DFT results

β-Ga2O3, Mg_Ga, minimum-energy configuration at every charge state
functional: HSE06
remark: the supercell may bias an open shell's anisotropy; not checked against measurements
(0/-1) charge transition level above the VBM at -1.5% hydrostatic volume change: 0.783 eV
(0/-1) charge transition level above the VBM at +1.5% hydrostatic volume change: 0.812 eV
(0/-1) charge transition level above the VBM at -2% biaxial strain in the (001) plane: 0.776 eV
(0/-1) charge transition level above the VBM at +2% biaxial strain in the (001) plane: 0.711 eV
(0/-1) charge transition level above the VBM at -1% strain under uniaxial stress along [100]: 0.798 eV
(0/-1) charge transition level above the VBM at +1% strain under uniaxial stress along [100]: 0.793 eV

gaseous [(GaF3)2]⁺, doublet, cation of: gallium trifluoride dimer
functional: ωB97X-D3(BJ)
r(Ga-Ga): 2.781 Å
closest Ga-F distance: 1.690 Å

Si3N4/Al0.25Ga0.75N system (polar Al0.25Ga0.75N orientations), N atom (bonded to 1 H at 1.01 Å, 1 Al at 1.89 Å and 2 Ga at 1.93 to 1.95 Å; 1.0 Å into the Al0.25Ga0.75N from the interface at the N face (000-1) of Al0.25Ga0.75N) in a stack
functional: HSE06 ΔSCF
remark: atoms' shifts narrowly missed their lab check; one small model of the interface
N 1s core-electron binding energy shift (ΔCEBE), with the Al0.25Ga0.75N interior average set to zero: 0.84 eV

amorphous HfO2, reaction Hf-O + NH3 → Hf-NH2 + H-O of one molecule with one Hf-O bond, at one 2.25 Å bond picked as typical, with the attacked Hf bonded to 6 O, and the leaving O to 3 Hf at angles of 106° and 140° to the bond
functional: r2SCAN on r2SCAN+rVV10 geometries
remark: barely checked against measurements; a learned potential made the glass; other bonds change too; probably about 0.2 eV too low, to judge by coupled cluster on molecules; the search is unsure in glasses with a metal; includes the molecule's move from another atom, where it may react more easily; the attacked bond doesn't fully break
reaction barrier measured from the molecule's most stable state beside the bond: 1.80 eV

amorphous InGaZnO4 of low density (5.53 g/cm³), O atom (bonded to 1 In and 2 Ga; 3.75 Å from the defect) at interstitial H (charge -1; as H on metal; nearest metals In at 1.9 Å, In at 2.0 Å, In at 3.6 Å, In at 3.7 Å and In at 3.7 Å)
functional: r²SCAN
remark: not checked against measurements; a learned potential made the glass; usually not the lowest form at this charge; without the cell's charged background, about 0.2 eV higher per unit of positive charge; with the core hole its sign may differ
initial-state O 1s core-level binding energy shift relative to the O average in the defect-free film: 0.20 eV
initial-state oxygen 1s core-electron binding energy minus that of the same atom without the defect: 0.03 eV

H-transfer step from adsorbed CH3C(CH3)N to the W(110) surface, CH3C(CH3)N* → CH3C(CH2)N* + H*
functional: r2SCAN+rVV10//rev-vdW-DF2
remark: not checked against measurements
reaction energy relative to isolated adsorbed species, without coadsorbate interactions: -0.90 eV

(001)Si/SiO2 structure (model no. 3), O atom (bonded to 2 Si at 1.61 Å with an angle of 144°; 5.7 Å into the amorphous SiO2 from the interface) in a stack
functional: HSE06
remark: one small model of the interface
ground-state intrinsic atomic orbital charge q_IAO of O: -0.93 e

pristine (0001) facet of α-phase Al2O3, C atom (bonded to 3 H and C; one of 4 alike) of intact adsorbed Zr(NEtMe)4, 0.73 nm⁻² coverage
functional: PBEsol ΔSCF on r2SCAN+rVV10 geometries
remark: not checked against measurements
core-level C 1s binding-energy shift (relative to C bonded to 3 H and C in gaseous Zr(NEtMe)4): -0.17 eV

Σ3 [1-10] asymmetric tilt grain boundary joining (55-1) and (117) grain faces in CsCl-type RuAl
functional: PBEsol + Landauer transport
remark: the same calculation in r2SCAN missed its lab check on pure metals' clean boundaries
RA product: 1.45 fΩ m²
R̄ (incident from (55-1) grain): 66.8 %
R̄ (incident from (117) grain): 64.7 %
Landauer conductance divided by cross-sectional area: 0.4551 ×10¹⁵ S/m²

cubic Ir in Fm-3m, under [100] uniaxial compressive stress
functional: r²SCAN
length of the most stretched Ir–Ir bond at 0% compressive strain: 2.718 Å
length of the most stretched Ir–Ir bond at 0.8% compressive strain: 2.724 Å
length of the most stretched Ir–Ir bond at 2% compressive strain: 2.734 Å
length of the most stretched Ir–Ir bond at 4% compressive strain: 2.752 Å
length of the most stretched Ir–Ir bond at 6% compressive strain: 2.772 Å
length of the most stretched Ir–Ir bond at 8% compressive strain: 2.795 Å

Si–N bond rupture upon H3PO4 attack on the silicon nitride model compound Si(NHSiH3)F2-NHSiH3 in aqueous media, 3 additional explicit water molecules, 1 M etchant, associative pathway, not the lowest path found
functional: ωB97M-V/SMD//B3LYP-D4
remark: this method missed its lab check; ωB97M-V's Si-N barriers are far below those from measured etch rates
effective activation Gibbs energy at 25 °C (maximum rise above the lowest preceding minimum, reactants included): 39.5 kJ mol⁻¹

gas-phase dissociative electron attachment e⁻ + CH2=CHCN → C2H3⁻ + CN, parent molecule: acrylonitrile
functional: PBE0-D3(BJ)//ωB97X-D3(BJ)
remark: not checked against measurements
thermochemical reaction threshold ΔE(0 K): 5.27 eV

decomposition of surface-bound Ti(C2H5)I3 to surface-bound TiI3 and C2H5 on aluminum-terminated Al3Ti(110)
functional: harmonic transition-state theory on RPBE//rev-vdW-DF2
remark: the saddle has no imaginary mode on a rigid slab
log10(k_1/s⁻¹), forward step, T = 200 °C: 10.8
log10(k_1/s⁻¹), forward step, T = 300 °C: 11.3
log10(k_1/s⁻¹), forward step, T = 400 °C: 11.6
log₁₀(k_−1/s⁻¹), reverse step, per site with θ = 1 for each reacting adsorbate, T = 300 °C: 7.7

alpha-quartz SiO2 in P3221, Mg_Si-V_O pair, charge +1, spin 1/2, about C1 symmetry, nucleus: O with 2 Si at 1.60 to 1.63 Å, 2.51 Å from the atom with the most spin
functional: HSE06
remark: HSE06, which gave the structure, may spread the hole too far
local p-channel spin population (PAW-sphere projection): 0.053 electrons

In-Ga-Zn oxide (amorphous, 5:1:6 metal atomic ratio), Zn atom (bonded to 4 O; 2.52 Å from the defect) at an O vacancy (charge +2; the missing O was bonded to 2 In and 2 Zn; nearest metals Zn at 2.3 Å, In at 2.4 Å, Zn at 2.5 Å, In at 2.6 Å and Zn at 3.0 Å)
functional: HSE06 on r2SCAN geometries
remark: such values missed their lab check; a learned potential made the glass
zinc-67 quadrupolar coupling C_Q: 27.8 MHz

bare Mo(110) slab, surface Mo atom (bonded to 10 Mo, and to C and O of the adsorbate; 0.1 Å above the adsorbate-free surface's top heavy atom) beside intact adsorbed EtCOOH, 0.89 nm⁻² coverage
functional: RPBE ΔSCF on r2SCAN+rVV10 geometries
remark: its lab check passed, but had no case like this
Mo 3d5/2 core-level binding energy relative to E_F (calibrated against one experimental peak): 227.77 eV
Mo 3d5/2 binding energy shift relative to the substrate peak: -0.12 eV